Calculations on the open step along [11-2] on the (111) surface of Ni in Fm-3m (unreconstructed, one layer high) with RPBE on rescaled PBEsol geometries (remark: not checked against measurements; fitted to a few narrow terraces) yield an A in the step energy per length β(w) = β0 + A/w² (w = terrace width) of 131 meV Å.
Calculations on BAs (F-43m) with C on 1.56% of the B sites (5.7×10²⁰ cm⁻³) (periodic array of neutral dopants, at the undoped r2SCAN lattice, site symmetry -43m) with r2SCAN (remark: not checked against measurements) yield a mean C nearest-neighbour bond length of 2.069 Å, a displacement of the C atom from its ideal lattice site of 0.00 Å and an average distance from the original host atom to its nearest neighbors before substitution of 2.072 Å.